Simulation summary

Within r²SCAN, an In atom (neighbours O at 2.04, 2.08, 2.19 and 2.28 Å; nearest metal Ga at 2.83 Å; 1.82 Å from the defect) with the most spin in its sphere at an O vacancy (charge +1; the missing O was bonded to 2 In and 1 Ga; nearest metals In at 1.8 Å, Ga at 2.0 Å, Zn at 3.0 Å, In at 3.1 Å and Ga at 3.4 Å) in amorphous InGaZnO4 of low density (4.75 g/cm³) (remark: not checked against measurements; a learned potential made the glass; this method's Ga and In couplings were 30 to 70% too small in two measured radicals; the isotropic part lacks core polarization; this form is never the stable one in HSE06) is found to have an a_iso(¹¹⁵In) of 1826 MHz, a smallest-magnitude principal value of the ¹¹⁵In hyperfine tensor of 1740 MHz, an intermediate-magnitude principal value of the ¹¹⁵In hyperfine tensor of 1746 MHz and a ¹¹⁵In hyperfine interaction along the principal axis of strongest coupling of 1993 MHz. A Hf atom (in C8H20HfN2; bonded to 2 N, and to 2 O of the surface) of the adsorbed product of the step O-H* + O-Hf(NEt2)3* → (O)2Hf(NEt2)2* + HNEt2 (earlier: Hf(NEt2)4 binds at O-H and loses NEt2 as HNEt2) on amorphous SiO2 with 4.1 OH per nm² (coverage 0.69 per nm²) was studied in r2SCAN+rVV10 (remark: one small patch, and a learned potential made the glass; the surface is metastable, as it has a lower form; the product may have lower forms), where its smallest bond length d(Hf–N) equals 2.00 Å, its maximum Hf–N bond length equals 2.01 Å, its minimum Hf–O bond distance to the substrate equals 1.96 Å, its max. Hf-O bond length (adsorbate-substrate) equals 1.98 Å and its height above the topmost non-hydrogen atom of the adsorbate-free surface equals 0.7 Å.